DFT results

| formula | space group | case | theory | remark | result |
|---|---|---|---|---|---|
| a-SiO2 (4.1 OH/nm²) | - | reaction OH* + benzotriazole → C6H4N3* + H2O, surface cell area 1.45 nm² | HSE06-D3(BJ)//r2SCAN+rVV10 | r2SCAN+rVV10 missed its lab check on barriers; one patch of a glass that a learned potential made; the slab has a lower form | activation energy from the adsorbed state 1.45 eV; apparent activation energy relative to the separated reactants -0.10 eV |
| formation of the Se(SH)⁺/Cl⁻ ion pair in electron collisions with free SeCl(SH) molecules | - | - | B2GP-PLYP-D3(BJ)//ωB97X-D3(BJ) | not checked against measurements; a ground state's spin is unsure | minimum energy thermochemically required for the reaction at 0 K 7.84 eV |
| amorphous InGaZnO_x (In/Ga/Zn molar ratio 2/2/1) | - | Ga atom (bonded to 4 O at 1.84 to 1.92 Å), pristine structure from quench run 7 | r2SCAN with semicore states | such values missed their lab check; a learned potential made the glass | C_Q(⁷¹Ga) -18.6 MHz |
| interstitial F in amorphous InGaZnO4 of low density (4.75 g/cm³) | - | at a site where it rests at charge -1 as a fluoride ion, with F bonded to Ga at 2.06 Å, In at 2.18 Å, Fermi level at the conduction band minimum, against ½F2 | HSE06 | a learned potential made the glass; not checked against measurements; one site in one model | energy required to form the defect in charge state -1 -3.33 eV |
| hydroxylated monoclinic HfO2(-111) surface (2.3 terminal OH/nm², 2.3 bridging OH/nm²) | - | Si atom (bonded to 3 H and N; one of 2 alike) of intact adsorbed trisilylamine, areal coverage of 0.76 per square nanometer | HSE06 ΔSCF on r2SCAN+rVV10 geometries | not checked against measurements | ΔEB(Si 2p3/2) relative to gaseous SiH3(NSi2H6) (reference Si bound to 3 H and N) -1.61 eV |
| one Cr atom on free-standing monolayer 1H-MoSe2 with a vacancy of one Mo and all its six Se neighbours | - | - | rev-vdW-DF2 on r2SCAN+rVV10 geometries | not checked against measurements; the empty opening is metastable; assumes that the spin changes freely; leaving the opening costs more; a lower state that displaces an atom of the sheet isn't counted | activation energy for penetration of the sheet from its lowest-energy site 0.27 eV |
| SiH2(NMe2)2 adsorbed on bare Co(0001) | - | coverage 1.19 per nm², intact | r2SCAN+rVV10 | at best metastable, as a reacted form is lower in r2SCAN+rVV10 | sum of the net atomic Bader charges over the adsorbate -0.09 e; change in work function on adsorption (ΔΦ) -1.41 eV; magnitude of the net Hirshfeld spin moment on the adsorbate 0.07 μ_B |
| amorphous Si3N4 with surface densities of 4.3 NH2 and 4.3 NH per nm² | - | reaction N-H* + HfCp(NMe2)3 → N-Hf(C5H5)(NMe2)2* + HNMe2 (HfCp(NMe2)3 = (cyclopentadienyl)tris(dimethylamido)hafnium) at a full inhibitor layer of butylamine (bound by BuNH2 → C4H11N*; 1.7 per nm²), surface cell area 1.16 nm² | ωB97M-V//r2SCAN+rVV10 | not checked against measurements; an unconfirmed saddle; its edge-sharing tetrahedra may be unusually reactive; one patch of a glass that a learned potential made; the slab has a lower form | apparent activation energy relative to the separated reactants -0.07 eV; activation energy from the adsorbed state 1.18 eV; ΔETS, inhibited minus uninhibited surface, each at its best site 0.47 eV |
| the reaction MoCl5* + SiCl3* → MoCl4* + SiCl4* on Si-terminated tetragonal MoSi2(112) | - | - | RPBE//rev-vdW-DF2 | a lower path, on which other bonds change too, may exist; further bonds break past the saddle | activation barrier with respect to the separately adsorbed reactants 1.76 eV |
| the product complex of the gas-phase reaction HF + Si(OCH3)(OSiH3)3 → CH3OH + SiF(OSiH3)3 | - | singlet; second reactant: a molecular model of a methoxy group; surface modeled: silica | r2SCAN-D4//ωB97X-D3(BJ) | not checked against measurements | enthalpy change from the free reactants at 298 K -67.7 kJ/mol |
| amorphous In-Ga-Zn oxide (In:Ga:Zn = 1:1:2) | - | Zn atom (with a share of the trapped electrons; neighbours O at 1.94, 2.02 and 2.02 Å; nearest metal In at 2.66 Å; 1.62 Å from the defect) at an O vacancy (charge 0; the missing O was bonded to 1 In, 1 Ga and 2 Zn; nearest metals Zn at 1.6 Å, In at 1.9 Å, Zn at 2.3 Å, Ga at 2.5 Å and Zn at 3.2 Å) | r2SCAN | such values missed their lab check; a learned potential made the glass; it may ionize in a larger cell; includes a lasting rearrangement of the glass; the sign means little, as η is near 1 | nuclear quadrupole coupling constant C_Q of ⁶⁷Zn 14.4 MHz; quadrupolar asymmetry parameter ηQ 0.94 |
| bare W(110) versus amorphous Si3N4 with 4.3 NH2 and 4.3 NH per nm² | - | initial uptake of tetrakis(dimethylamido)hafnium after the inhibitor p-toluidine (100 Pa; a layer with a one-molecule gap in each cell wherever it stays), precursor at 10 Pa | transition-state theory on rev-vdW-DF2//r2SCAN+rVV10 (no better than guessing on published processes) | this method missed its lab check on sticking probabilities; first steps on ideal surfaces, not a film's selectivity; one patch of a glass that a learned potential made; the slab has a lower form; this approach missed its lab check on selectivity; uptake on W(110) may be too low | log10[uptake rate on W(110) / uptake rate on Si3N4] at 150 °C -1.3; log10[uptake rate on W(110) / uptake rate on Si3N4] at 250 °C -1.1; log10[uptake rate on W(110) / uptake rate on Si3N4] at 350 °C -0.9 |
| H-terminated Si(110) | - | reaction SiH4(g) + H* → SiH3* + H2(g) (exchange with a surface group; the molecule's Si atom gives one of its own H atoms to the leaving group, and takes the surface's) at a surface Si atom, 1.25 nm² supercell | r2SCAN+rVV10 | not checked against measurements | ΔE_ads before reaction (negative if bound) -0.13 eV; reaction energy from separated reactants to separated products -0.07 eV; energy of reaction from isolated reactants to adsorbed products, before any product desorbs -0.09 eV; desorption energy E_des (gaseous product) 0.01 eV |
| Ge in place of one Al atom 4.2 Å below the Al/Ni-terminated NiAl(110) surface | - | - | BEEF-vdW on rescaled rev-vdW-DF2 geometries | the same calculation in rev-vdW-DF2 missed its lab check on pure metals | substitution energy of Ge for Al relative to bulk Ge and bulk Al 1.13 eV |
| 2×1-reconstructed clean Ge(001) | - | neutral Al atom on Ge's site, 1.28 nm² supercell | r2SCAN+rVV10 | this method missed its lab check; may include the trapping of the dopant's carrier | energy change on moving the atom from the ninth layer to the top layer -0.28 eV; energy of the atom in the second layer relative to the ninth layer 0.06 eV; ΔE_seg (L9 → L3, trough site between dimer rows), <0 favourable -0.19 eV; ΔE_seg (L9 → L3, sub-dimer-row site), <0 favourable -0.10 eV; ΔE_seg (L9 → L4, trough site between dimer rows), <0 favourable -0.08 eV; E_seg(9→4), site below a dimer row, negative = favourable 0.06 eV |
| oxygen-vacancy–hydrogen complex near the interface of an amorphous Al2O3 film on amorphous In3GaZn2O8 | - | 0.4 Å into the a-Al2O3 from interface 2 | HSE06 | one site in one model; the passivant doesn't stay bonded at the defect | total spin magnetisation in charge state +2 1 μ_B; shortest bond length of the H atom, to O, charge state +2 0.978 angstrom; intrinsic atomic orbital charge, H atom, q = +2 0.37 e; peak single-atom spin from Hirshfeld population analysis, on Al, in the +2 charge state 0.29 μ_B |
| amorphous Al2O3 with one added K atom | - | charge q = +1, average of all cells | HSE06 on r2SCAN geometries | not checked against measurements; a learned potential made the glass; a lower path may be missing | overall barrier to travel 10 Å from the most stable position 4.03 eV |
| heavily silicon-doped InP (F-43m, 1.2×10²¹ dopant atoms/cm³ on 6.25% of the phosphorus sites) | - | periodically arranged neutral impurities, cell dimensions from r2SCAN+rVV10 for the undoped crystal, no spin-orbit interaction | r2SCAN | not checked against measurements | impurity scattering potential for holes (rms matrix element times cell volume) at q = 0.76 Å⁻¹ and 0.25 eV from the valence band edge 130 eV Å³ |
| bare W(110) slab | - | reaction HfCl4 → HfCl3* + Cl*, 1.13 nm² supercell, gas pressure 10 Pa | transition-state theory on rev-vdW-DF2//r2SCAN+rVV10 | this method missed its lab check on sticking probabilities | Arrhenius parameter Ea for the rate constant from the adsorbed state at 250 °C 0.12 eV; decadic logarithm of the rate coefficient in s⁻¹ for reaction out of the adsorbed state at 250 °C 11.0; log10 of the forward turnover frequency in s⁻¹ at 250 °C, neglecting the reverse reaction 4.1 |
| bixbyite indium oxide | - | O interstitial, charge -2, atom: O with 4 In at 2.14 to 2.21 Å and 6 O at 2.56 to 2.61 Å, part of the defect | HSE06 ΔSCF on r2SCAN geometries | such values missed their lab check | O 1s XPS chemical shift relative to the defect-free host -2.18 eV |
| a shorted capacitor of wurtzite GaN (0001) between Ag(111) electrodes | - | 8 cation planes thick, fcc Ag strained to fit the film, abrupt single-domain model, at the interface that the polarization points away from | r2SCAN+rVV10 | not checked against measurements | areal density of N(film)–Ag(electrode) contacts 14.7 per nm²; shortest contact distance between film N and electrode Ag atoms 2.22 angstrom; ⟨d⟩ of N(film)–Ag(electrode) contacts 2.39 angstrom; areal density of Ga(film)–Ag(electrode) contacts 14.7 per nm²; shortest contact distance between film Ga and electrode Ag atoms 2.81 angstrom; ⟨d⟩ of Ga(film)–Ag(electrode) contacts 2.99 angstrom |
| one Cl atom replacing one O atom in a-Ga2O3 | - | at the oxygen site whose three bonds to gallium measured 1.90, 1.90 and 1.98 Å before defect formation | HSE06 (relaxed in HSE06) | a learned potential made the glass; not checked against measurements; one site in one model | reaction energy for filling the oxygen vacancy with ½Cl2 (charge state 0 → +1, Fermi level at the CBM, negative if favorable) -0.83 eV; reaction energy for filling the oxygen vacancy with ½Cl2 (charge state +2 → +1, Fermi level at the CBM, negative if favorable) -2.11 eV |
| AlN(0001) with 3/4 ML NH2 and 1/4 ML NH3 on the top-layer Al atoms | - | reaction N-H* + MoOCl4 → N-MoOCl3* + HCl, surface cell area 1.00 nm² | r2SCAN+rVV10 | this method missed its lab check on barriers; an electron probably moves on adsorption; other bonds change too; the adsorbed molecule is an ion; the polar slab has an unscreened field | activation energy from the adsorbed state 0.78 eV |
| cristobalite-like GeSe2 | I-42d | Fe on Ge's site | HSE06 | this method missed its lab check | most positive stable charge state 0.00 e; lowest stable charge state -2 e |
| indium nitride | - | Al at an interstitial site | r2SCAN with HSE06 band edges | a further charge may be stable; a lower state may be missing; this method missed its lab check | most positive stable charge state 3 e; lowest stable charge state 0.00 e |
| amorphous InGaZnO_x (In/Ga/Zn molar ratio 1/3/6) | - | Zn atom (bonded to 4 O; 2.41 Å from the defect) at interstitial H (charge +1; as a hydroxyl; nearest metals Zn at 2.2 Å, Zn at 2.4 Å, Zn at 2.4 Å, Ga at 2.6 Å and Zn at 2.8 Å) | r2SCAN | such values missed their lab check; a learned potential made the glass; includes a lasting rearrangement of the glass | nuclear quadrupole coupling constant C_Q of ⁶⁷Zn 14.9 MHz; quadrupolar asymmetry parameter ηQ 0.83 |
| AlHCl* → AlH* + Cl* on Rh(111) | - | - | rev-vdW-DF2 | this method puts whole depositions too far uphill; a bond is so stretched that an adsorbate may be little more than its pieces | surface reaction energy ΔE, each adsorbate in its own cell 0.61 eV |
| gaseous GeMe3Et | - | name: ethyltrimethylgermane | ωB97X-D3(BJ) | - | vibrational zero-point energy 4.788 eV |
| a Si dangling bond (backed by two Si and one O) near the interface of La-doped HfO2/SiO2 on Si(001) | - | 0.5 Å into the Si from interface 1, the upper (001) face of Si against SiO2 | r2SCAN | one site in one model; shallow levels aren't counted | stable charge q for EV ≤ EF ≤ EC of Si 0.00 e |
| bare Ru(0001) | - | band of the Mo-F stretch of F bonded to Mo and Ru (mixed with the skeletal bend at Ru bonded to F, Mo and 9 Ru; one mode per cell) at the reacting site after the step MoF6 → MoF5* + F*, 1.0 nm² cell | r2SCAN+rVV10 | not checked against measurements; the product may have lower forms | IR intensity per cell with the field normal to the surface 7.0 km/mol |
| wurtzite-type GaN with yttrium substituted on 33.3% of the cation sites | - | zero pressure, one Ga32Y16N48 SQS | r2SCAN+rVV10 | not checked against measurements | thickness-mode electromechanical coupling coefficient kt² 11.0 % |
| the reaction MoCl5* + B* → MoCl4* + BCl* on Mo(110) precovered with 23.2 B per nm² | - | 1.12 nm² cell | harmonic transition-state theory on rev-vdW-DF2 | this method missed its lab check on clean surfaces' barriers; an adsorbed state may be short-lived; the barrier may be too low, as DFT didn't follow the whole path; DFT didn't follow the whole path | base-10 logarithm of the per-site reverse rate constant in s⁻¹ at 300 °C and unit coverages -16.6 |